Computed values

YCu2/gallium antimonide (100) was studied in r2SCAN with HSE06 band edges (remark: this method failed its lab check), where its electron barrier equals 0.08 eV and its hole barrier equals 0.46 eV.
the Ga0.7Y0.3O1.5/gallium nitride insulator-semiconductor interface was studied in r2SCAN with hybrid band edges (remark: a learned potential made the glass; this method failed a lab check: barrier for electrons), where its electron barrier equals 0.842 eV.